When a (101) slab of AgPd4Ca5 [P4/mmm] (d_slab = 6.9 Å) is calculated with PET-OMat-S (machine-learned potential), the E_surf is 0.9 J/m².